Computed values

PbO2 (P-62m)
functional: PBE
density: 10.64 g/cm³
energy above competing phases: 248 meV/atom
cohesive energy: 3.61 eV/atom
states at Fermi level: 0.09 per eV per atom
measured: PbO2 (plattnerite, P42/mnm): density 9.375 g/cm³ (given as specific gravity); PbO2 (rutile, P42/mnm): cohesive energy 232.3 kcal/mol, or 3.358 eV per atom